Simulation summary

formula; case; method; remark; result
gaseous Mo(EtCp)(CO)(NO); name: carbonyl(ethylcyclopentadienyl)(nitrosyl)molybdenum; ωB97X-D3(BJ); -; "Hirshfeld charge of the molybdenum atom 0.43 e; Hirshfeld fragment charge q(EtCp) -0.03 e; Hirshfeld partial charge on the carbonyl (CO) ligand -0.14 e; Hirshfeld charge on the nitrosyl ligand -0.26 e"
gaseous MoH2F3⁺; triplet, rearranged, cation of: trifluorodihydridomolybdenum; ωB97X-D3(BJ); -; "Hirshfeld charge of the molybdenum atom 1.20 e; Hirshfeld charge q(H) per atom 0.12 e; Hirshfeld charge q(F) per atom -0.15 e; Hirshfeld N_α − N_β for the Mo atom 1.60; Hirshfeld spin density on each hydrogen atom 0.03; Hirshfeld spin density on each fluorine atom 0.11"
gaseous Mo(acac)2; name: bis(acetylacetonato)molybdenum; ωB97X-D3(BJ); -; "Hirshfeld charge of the molybdenum atom 0.48 e; Hirshfeld charge on each acetylacetonato ligand -0.24 e; Hirshfeld N_α − N_β for the Mo atom 3.53; Hirshfeld spin population on each acetylacetonato ligand 0.24"
gaseous MoCp(OH)⁻; doublet, anion of: (cyclopentadienyl)(hydroxo)molybdenum; ωB97X-D3(BJ); -; "Hirshfeld charge of the molybdenum atom 0.04 e; Hirshfeld charge on the Cp ligand -0.71 e; Hirshfeld charge on the hydroxyl group -0.34 e; Hirshfeld N_α − N_β for the Mo atom 0.87; total Hirshfeld spin population of the C5H5 fragment 0.13; Hirshfeld fragment spin population ρ_spin of the hydroxo ligand 0.00"
gaseous MoCl5(NHMe2)⁺; singlet, cation of: pentachloro(dimethylamine)molybdenum; ωB97X-D3(BJ); a ground state's spin is unsure; "Hirshfeld charge of the molybdenum atom 0.77 e; minimum Hirshfeld atomic charge q(Cl) -0.04 e; maximum Hirshfeld partial charge among the Cl atoms 0.04 e; Hirshfeld charge on the dimethylamine ligand 0.30 e"
gaseous Mo(NMe2)⁻; quintet, anion of: (dimethylamido)molybdenum; ωB97X-D3(BJ); -; "Hirshfeld charge of the molybdenum atom -0.53 e; NMe₂ fragment Hirshfeld charge -0.47 e; Hirshfeld N_α − N_β for the Mo atom 3.83; NMe2 Hirshfeld spin population 0.17"
gaseous MoI3; name: molybdenum triiodide; ωB97X-D3(BJ); -; "Hirshfeld charge of the molybdenum atom 0.35 e; Hirshfeld charge q(I) per atom -0.12 e; Hirshfeld N_α − N_β for the Mo atom 2.74; Hirshfeld spin density on each iodine atom 0.09"
gaseous MoF4Cl2; name: dichlorotetrafluoromolybdenum; ωB97X-D3(BJ); -; "Hirshfeld charge of the molybdenum atom 0.99 e; Hirshfeld charge q(F) per atom -0.19 e; Hirshfeld charge q(Cl) per atom -0.11 e"
gaseous MoCp2H2; name: bis(cyclopentadienyl)dihydridomolybdenum; ωB97X-D3(BJ); -; "Hirshfeld charge of the molybdenum atom 0.35 e; Hirshfeld partial charge on each cyclopentadienyl group -0.07 e; Hirshfeld charge per terminal H on the central Mo atom -0.11 e"